At the r2SCAN+rVV10 level, P63/mmc Er(10-11) on F-43m BN(110) shows a shortest distance across of 2.29 Å and an interface dipole of -1.54 eV.

According to r2SCAN+rVV10, tetragonal HfO<sub>2</sub>(100) on top of ScAuSn(110) has a work of separation of 1.91 J/m², a shortest distance across of 1.93 Å and an interface dipole of -1.36 eV.

At the r2SCAN+rVV10 level, Cu(111) on top of TiAlN<sub>2</sub>(110) [rock salt (100)], lattice match 2 shows a work of separation of 1.87 J/m², a shortest distance across of 2.21 Å and a contact potential of 2.50 eV.

According to r2SCAN+rVV10 with HSE06 band edges, InAs(110) covered by ZnSnSb<sub>2</sub>(110) has a valence offset (film less substrate) of 0.586 eV and a conduction offset (film less substrate) of 0.657 eV.

At the r2SCAN+rVV10 level, Rh(111) on top of Th(111) shows a work of separation of 4.98 J/m², a shortest distance across of 2.47 Å and a contact potential of 1.61 eV.

According to r2SCAN+rVV10 with HSE06 band edges, MgAl<sub>2</sub>O<sub>4</sub>(110) covered by Cu<sub>2</sub>O(110) has a valence offset (film less substrate) of 3.23 eV and a conduction offset (film less substrate) of -2.08 eV.

According to r2SCAN+rVV10, HoMg(110) on top of Cs<sub>2</sub>O(0001) has a shortest distance across of 4.21 Å and an interface dipole of 2.26 eV.

According to HSE, monoclinic aluminum orthoniobate has a computed least direct gap of 5.37 eV.

According to r2SCAN+rVV10, AlN(11-20) on top of Lu<sub>2</sub>WO<sub>6</sub>(100) has a work of separation of 1.57 J/m², a shortest distance across of 1.79 Å and an interface dipole of 1.10 eV.

According to r²SCAN, the interface between Ga and AlSb(110) has an interface energy of 0.605 J/m².

According to r2SCAN+rVV10, Li(100) on top of MgCu<sub>2</sub>(100) has a work of separation of 1.94 J/m², a shortest distance across of 2.56 Å and a contact potential of -1.24 eV.

According to r2SCAN+rVV10, AuSn(0001) on top of BaF<sub>2</sub>(111) has a shortest distance across of 2.46 Å and an interface dipole of 1.42 eV.